Simulation summary

Compound; Space group; Theory; Remark; Result
Ni3Ag3Sn2 intermetallic; No. 6; PET-OMat-S (machine-learned potential); -; "GH 27.91 GPa; Hill-averaged Young's modulus 77.12 GPa; Hill-averaged Poisson ratio 0.382; speed of sound (longitudinal, polycrystalline) 3.910 km s⁻¹; isotropic aggregate VS 1.710 km s⁻¹; θD from the mean sound velocity 228.0 K"
Y4Pd4InBi intermetallic; No. 83; PET-OMAD-S (machine-learned potential); -; "GH 32.64 GPa; Hill-averaged Young's modulus 86.87 GPa; single-crystal elastic constant C11 126.5 GPa; single-crystal elastic constant C12 65.93 GPa; single-crystal elastic constant C13 68.77 GPa; single-crystal elastic constant C33 110.9 GPa"
Ba2FeNbO6 (barium ferroniobate); No. 123; MACE-MPA-0 (machine-learned potential); not the ground state; "GH 77.55 GPa; Hill-averaged Young's modulus 196.0 GPa; single-crystal elastic constant C11 257.2 GPa; single-crystal elastic constant C12 92.03 GPa; single-crystal elastic constant C13 92.91 GPa; single-crystal elastic constant C33 186.9 GPa"
lithium manganese molybdenum oxide (Li2MnMo3O8); No. 186; MACE-MPA-0 (machine-learned potential); doubtful: it relaxed to a cell whose proportions differ from the given one's by over 8%; "GH 27.96 GPa; Hill-averaged Young's modulus 76.53 GPa; single-crystal elastic constant C11 153.6 GPa; single-crystal elastic constant C12 82.48 GPa; single-crystal elastic constant C13 60.77 GPa; single-crystal elastic constant C33 158.4 GPa"
lead tungsten molybdenum oxide (Pb2WMoO8); No. 82; PET-OMat-S (machine-learned potential); -; "GH 22.95 GPa; Hill-averaged Young's modulus 61.70 GPa; single-crystal elastic constant C11 100.1 GPa; single-crystal elastic constant C12 60.77 GPa; single-crystal elastic constant C13 47.71 GPa; single-crystal elastic constant C33 86.89 GPa"
ZnSnO3 (zinc tin trioxide); No. 12; MACE-MPA-0+D3(BJ) (machine-learned potential); -; "GH 44.95 GPa; Hill-averaged Young's modulus 120.7 GPa"
tantalum niobium nitride (Ta2NbN3); No. 187; PET-OMAD-S (machine-learned potential); -; "GH 196.0 GPa; Hill-averaged Young's modulus 485.4 GPa; single-crystal elastic constant C11 548.8 GPa; single-crystal elastic constant C12 178.7 GPa; single-crystal elastic constant C13 159.6 GPa; single-crystal elastic constant C33 699.9 GPa"
In6PN5; P31m; GFN1-xTB (tight binding); -; "GH 25.66 GPa; Hill-averaged Young's modulus 68.88 GPa; single-crystal elastic constant C11 109.5 GPa; single-crystal elastic constant C12 54.62 GPa; single-crystal elastic constant C13 51.47 GPa; single-crystal elastic constant C33 120.5 GPa"
InBP2; No. 160; MACE-MPA-0 (machine-learned potential); -; "GH 22.46 GPa; Hill-averaged Young's modulus 61.00 GPa; single-crystal elastic constant C11 84.29 GPa; single-crystal elastic constant C12 42.11 GPa; single-crystal elastic constant C13 76.18 GPa; single-crystal elastic constant C33 180.0 GPa"
Mo2SeTe3; No. 156; rev-vdW-DF2; -; "GH 28.19 GPa; Hill-averaged Young's modulus 68.95 GPa; single-crystal elastic constant C11 132.0 GPa; single-crystal elastic constant C12 34.85 GPa; single-crystal elastic constant C13 12.19 GPa"
In7N2P3As2; No. 8; GFN1-xTB (tight binding); -; "GH 17.41 GPa; Hill-averaged Young's modulus 47.31 GPa"
SiSn; No. 44; SevenNet-0 (machine-learned potential); -; "GH 16.82 GPa; Hill-averaged Young's modulus 45.76 GPa; Hill-averaged Poisson ratio 0.360; HV (empirical estimate) 2.541 GPa; speed of sound (longitudinal, polycrystalline) 4.149 km s⁻¹; isotropic aggregate VS 1.941 km s⁻¹"